First-principles data

[r²SCAN on HSE06 geometries] monoclinic hafnium oxide in P21/c, no. 14, substitutional magnesium impurity at the hafnium site complexed with a substitutional titanium impurity at the hafnium site, charge -1, spin 1/2, about C1 symmetry, nucleus: O with 3 Hf at 2.03 to 2.16 Å, 2.9 Å from the atom with the most spin (remark: this charge is never the stable one): quadrupole coupling eQVzz/h of ¹⁷O = -0.95 MHz, net spin on the atom (in its Voronoi cell) = 0.033 electrons